Task: estimate the GGA-PBE result for the (0001) surface of Li2AuP in P63/mmc (15.6 Å film).
Answer: mean distance to the nearest neighbour 2.526 Å, distance between the film's outermost nuclei 14.09 Å and shortest distance between two atoms 2.479 Å

Task: estimate the GGA-PBEsol result for the (010) surface of TaNbO5 in P21/m (5.7 Å film).
Answer: mean distance to the nearest neighbour 1.875 Å, distance between the film's outermost nuclei 5.169 Å and shortest distance between two atoms 1.810 Å

Q: What does GGA-PBEsol give for the (100) facet of titanium nickel germanide (TiNiGe) in No. 62 (slab thickness = 12.4 Å)?
A: The mean distance to the nearest neighbour is 2.373 Å, the distance between the film's outermost nuclei is 11.47 Å and the shortest distance between two atoms is 2.254 Å.

Task: estimate the DFT-LDA result for the (11$\bar{2}$0) facet of Li$_5$TlIn intermetallic in No. 160 (slab thickness = 9.1 Å).
Answer: mean distance to the nearest neighbour 2.699 Å, distance between the film's outermost nuclei 7.457 Å and shortest distance between two atoms 2.554 Å